otherwise H-covered Si(001)-2×1, reaction PH3(g) → PH2* + H* (dissociative adsorption) at neighbouring atoms of two dimers in one row (bare Si and bare Si), 2.36 nm² cell by rev-vdW-DF2//r2SCAN+rVV10 (remark: not checked against measurements) => adsorption energy before reaction (negative if bound) -1.06 eV, reaction energy (from the separated reactants to the product) -2.55 eV
hydroxylated α-cristobalite SiO$_{2}$(101) surface with a single-silanol density of 4.9 OH/nm², etch step (*NH)3SiF + HF(g) → (*NH)2SiF2 + *NH2 (HF breaking the Si-N back bond; NH in place of three of the site's O neighbours), 1.63 nm² surface cell by r2SCAN+rVV10 (remark: not checked against measurements) => adsorption energy before reaction (negative if bound) -0.68 eV, reaction energy (from the separated reactants to the product) -0.61 eV, reaction energy (from the separated reactants to the product, at the best site found) -0.73 eV